Mn3Si [Pmmn], (001) surface, 4.2 Å film
functional: PBEsol
remark: doubtful: the cells may differ in a second way, such as a distortion that only some of them made, so their differences needn't come from the stated change
vacuum work function: 4.73 eV

RbCO$_2$ (010) [#55], 22.6-Å-thick slab
functional: r2SCAN+D3(BJ)
vacuum work function: 3.92 eV